Computed values

hydrogen-terminated Si(001) 2×1 surface, band of the bend of GeH bonded to Ge and two Si (4 modes per cell) at the reacting site before the step BH3(g) + H* → BH2* + H2(g) (at a surface Ge atom next to Ge), lateral cell size 2.4 nm²
functional: r²SCAN+rVV10
harmonic wavenumber of the band's lowest mode: 541 cm-1
harmonic wavenumber of the band's highest mode: 573 cm-1

amorphous SiO2 with a surface OH density of 4.1 nm⁻², band of the bend of SiH bonded to Cl and two O (2 modes per cell) at the reacting site after the step O-SiHCl2* + H2O → O-SiHCl(OH)* + HCl (earlier: SiHCl3 binds at O-H and loses Cl as HCl), lateral cell size 1.5 nm²
functional: r²SCAN+rVV10
remark: such values missed their lab check in r2SCAN+rVV10; one small patch, and a learned potential made the glass; the product may have lower forms
harmonic wavenumber of the band's lowest mode: 833 cm-1
harmonic wavenumber of the band's highest mode: 847 cm-1
harmonic wavenumber (as seen by a field normal to the surface): 847 cm-1
harmonic wavenumber (as seen by a field parallel to the surface): 834 cm-1

β-Si3N4(0001) with 6.0 NH2 and 6.0 NH per nm², band of the symmetric N-H stretch of weakly hydrogen-bonded NH2 bonded to Si (3 modes per cell) at the reacting site after the step N-H* + SiMe3(NMe2) → N-SiMe2(NMe2)* + CH4, 1.5 nm² cell
functional: r²SCAN+rVV10
remark: such values missed their lab check in r2SCAN+rVV10; the product may have lower forms
harmonic wavenumber of the band's lowest mode: 3462 cm-1
harmonic wavenumber of the band's highest mode: 3497 cm-1
harmonic wavenumber (as seen by a field normal to the surface): 3463 cm-1
harmonic wavenumber (as seen by a field parallel to the surface): 3489 cm-1

H/Ge(100)-(2×1) at 1 ML coverage (one H on each dimerized Ge), band of the Ge-H stretch of GeH bonded to three Ge (3 modes per cell) at the reacting site after the step Ge-H* + Hf(NMe2)4 → Ge-Hf(NMe2)3* + HNMe2, lateral cell size 1.3 nm²
functional: r²SCAN+rVV10
remark: the product may have lower forms
harmonic wavenumber of the band's lowest mode: 2019 cm-1
harmonic wavenumber of the band's highest mode: 2038 cm-1
harmonic wavenumber (as seen by a field normal to the surface): 2030 cm-1
harmonic wavenumber (as seen by a field parallel to the surface): 2025 cm-1

(0001)-oriented α-Al2O3 with a hydroxylated surface (15.3 bridging OH sites/nm²), band of the O-H stretch of weakly hydrogen-bonded OH bonded to two Al (3 modes per cell) at the reacting site before the step O-H* + O-HfCl3* → (O)2HfCl2* + HCl (earlier: HfCl4 binds at O-H and loses Cl as HCl), lateral cell size 1.4 nm²
functional: r²SCAN+rVV10
remark: such values missed their lab check in r2SCAN+rVV10
harmonic wavenumber of the band's lowest mode: 3709 cm-1
harmonic wavenumber of the band's highest mode: 3738 cm-1
harmonic wavenumber (as seen by a field normal to the surface): 3727 cm-1
harmonic wavenumber (as seen by a field parallel to the surface): 3721 cm-1